{"compound": "aminated monoclinic HfO2(001), with 3.8 bridging NH2 and 3.8 bridging OH per nm²", "system": "reaction N-H* + SiMe3(NMe2) → N-SiMe3* + HNMe2 (first ligand exchange), 1.06 nm² cell", "method": "r2SCAN+rVV10", "Si-N bond length of the newly formed bond in the product [Å]": 1.75}
{"compound": "pristine Mo(110)", "system": "C atom (bonded to 3 H and Si; one of 3 alike) of intact adsorbed SiMe3(OMe), coverage 0.89 × 10¹⁴ cm⁻²", "method": "PBEsol ΔSCF on r2SCAN+rVV10 geometries", "remark": "not checked against measurements; the hole is probably overscreened in this small cell; a charge-transfer final state, so the main line may lie higher", "core-level C 1s binding-energy shift (relative to C bonded to 3 H and Si in gaseous SiMe3(OMe), after adding the adsorbate-free surface's work function) [eV]": 0.23}
{"compound": "interstitial O₂ in a-InGaZnO with In:Ga:Zn = 1:1:4", "method": "r2SCAN meta-GGA", "remark": "a learned potential made the glass; not checked against measurements, and a related check on crystals missed", "standard deviation of the (0/-2) charge transition level across sites adjacent to voids [eV]": 0.13, "standard deviation of the (0/-1) charge transition level across sites adjacent to voids [eV]": 0.14, "standard deviation of the (-1/-2) charge transition level across sites adjacent to voids [eV]": 0.19}
{"compound": "Σ65 (810)[001] symmetric tilt grain boundary in fcc Ir", "method": "r2SCAN meta-GGA", "remark": "this method missed its lab check", "γGB [J/m^2]": 1.885, "excess volume per area, ΔV/A [Å]": 0.35}